When Mg on the Sc site in ScB3O6 (No. 5) (substituted fraction x = 1/4) is calculated with DFT-PBE, the energy of substitution is 4.33 eV.
We ran LAK on O substituting for B in α-MoB2 (P6/mmm) (1 in 16) and found that its energy of substitution is 1.43 eV.
When Bi substituting for Se in Sn2S3Se (Pmc21) (1 in 4) is calculated with DFT-r2SCAN (remark: doubtful: it includes the strain energy of another functional's geometry), the energy of substitution is 1.94 eV.
When Ag on the Pt site in PtLi2H4 (No. 139) (substituted fraction x = 1/4) is calculated with LAK, the energy of substitution is 3.97 eV.
When Ta on the Y site in YB2C2 (No. 127) (substituted fraction x = 1/8) is calculated with DFT-PBEsol, the energy of substitution is 3.41 eV.
We ran MACE-MPA-0 (machine-learned potential) on Bi substituting for Te (site 1 of 2) in Sn2SSeTe2 (P3m1) (1 in 8) (remark: doubtful: it includes the strain energy of another functional's geometry) and found that its energy of substitution is 0.26 eV.
We ran RPBE on P on the C site in Ti2C (dititanium carbide) (No. 141) (substituted fraction x = 1/8) (remark: doubtful: it includes the strain energy of another functional's geometry) and found that its energy of substitution is 0.83 eV.
When S substituting for Cl (next to 4 Ag and 2 Na) in NaAgCl2 (P4/mmm) (1 in 16) is calculated with PET-OMat-S (machine-learned potential), the energy of substitution is 1.70 eV.
We ran DFT-PBE on Cd substituting for Al (6-fold site) in InGaAl2O6 (Cm) (1 in 6) and found that its energy of substitution is 6.03 eV.
We ran PBE+D3(BJ) on Si on the Al site (site 2 of 2) in Al2GaN3 (No. 156) (substituted fraction x = 1/8) (remark: doubtful: it includes the strain energy of another functional's geometry) and found that its energy of substitution is 2.31 eV.
We ran DFT (LDA) on In on the Tl site in TlPt5Si (No. 123) (1 in every 4, with +2.25% equibiaxial strain parallel to (001) in the ordered crystal's frame) (remark: doubtful: it includes the strain energy of another functional's geometry) and found that its energy of substitution is -1.32 eV.
We ran MACE-MPA-0 (machine-learned potential) on N substituting for S in NbSnS2 (P63/mmc) (1 in 16) and found that its energy of substitution is 1.63 eV.